Calculated properties

HSE06 ΔSCF on r²SCAN+rVV10 geometries run on hydroxylated wurtzite ZnO(0001), with 5.6 bridging OH per nm², surface Zn atom (bonded to 3 O, and to Cl of the adsorbate; 1.4 Å below the adsorbate-free surface's top heavy atom) beside intact adsorbed MoO2Cl2, coverage 0.92 per nm² (remark: its lab check passed, but had no case like this; the slab has an unscreened polarization field; partly dissociated, with a bond stretched by over 18%; the slab's own field lowers the top's lines by roughly 0.2 eV against the substrate's; its calibration, in a metal, may not carry over; a bond of the surface opens) finished: Zn 2p3/2 XPS binding energy referred to the vacuum level of the surface before adsorption and calibrated to a single measured peak = 1024.83 eV
PBEsol ΔSCF on r²SCAN+rVV10 geometries run on clean a-InGaZnO4 slab, surface Zn atom (bonded to 3 O, and to Cl of the adsorbate; 1.6 Å below the adsorbate-free surface's top heavy atom) beside intact adsorbed ZnCl2, at a coverage of 0.86/nm² (remark: its lab check passed, but had no case like this; one small patch, and a learned potential made the glass; its calibration, in a metal, may not carry over) finished: Zn 2p3/2 XPS binding energy referred to the vacuum level of the surface before adsorption and calibrated to a single measured peak = 1027.63 eV